First-principles data

H at an interstitial site in amorphous In-Ga oxide (In:Ga = 1:5 at. ratio) (number of atoms: 180, sample index: 7) was studied in HSE06 + transition-state theory with r2SCAN prefactors (remark: a learned potential made the glass; the activation energy is too high, to judge by measurements), where its common logarithm of the defect's effective diffusion coefficient in cm² s⁻¹, 100 °C, EF = EC, trapping at charge -1 included equals -18.7, its common logarithm of the defect's effective diffusion coefficient in cm² s⁻¹, 200 °C, EF = EC, trapping at charge -1 included equals -14.9, its common logarithm of the defect's effective diffusion coefficient in cm² s⁻¹, 300 °C, EF = EC, trapping at charge -1 included equals -12.5 and its common logarithm of the defect's effective diffusion coefficient in cm² s⁻¹, 400 °C, EF = EC, trapping at charge -1 included equals -10.8.
oxygen vacancy in amorphous In–Ga–O (In:Ga = 1:1) (averaged over samples) was studied in HISS + transition-state theory with r2SCAN prefactors (remark: a learned potential made the glass; not checked against measurements), where its log D (base 10, D in cm²/s) for the +2 charge state at 100 °C equals -23.1, its log D (base 10, D in cm²/s) for the +2 charge state at 200 °C equals -18.5, its log D (base 10, D in cm²/s) for the +2 charge state at 300 °C equals -15.6 and its log D (base 10, D in cm²/s) for the +2 charge state at 400 °C equals -13.5.
Within HISS + transition-state theory with r2SCAN prefactors, vacant O site in amorphous Ga2O3 (averaged over samples) (remark: a learned potential made the glass; not checked against measurements) is found to have a common logarithm of the defect's effective diffusion coefficient in cm² s⁻¹, 100 °C, EF = EC, trapping at charge 0 included of -43.7, a common logarithm of the defect's effective diffusion coefficient in cm² s⁻¹, 200 °C, EF = EC, trapping at charge 0 included of -34.6, a common logarithm of the defect's effective diffusion coefficient in cm² s⁻¹, 300 °C, EF = EC, trapping at charge 0 included of -28.7 and a common logarithm of the defect's effective diffusion coefficient in cm² s⁻¹, 400 °C, EF = EC, trapping at charge 0 included of -24.5.
vacant O site in amorphous In–Ga–Zn oxide (In:Ga:Zn = 1:3:2) (number of atoms: 168, sample index: 6) was studied in r2SCAN + transition-state theory (remark: a learned potential made the glass; not checked against measurements), where its log D (base 10, D in cm²/s) for the +2 charge state at 100 °C equals -26.2, its log D (base 10, D in cm²/s) for the +2 charge state at 200 °C equals -21.3, its log D (base 10, D in cm²/s) for the +2 charge state at 300 °C equals -18.1 and its log D (base 10, D in cm²/s) for the +2 charge state at 400 °C equals -15.8.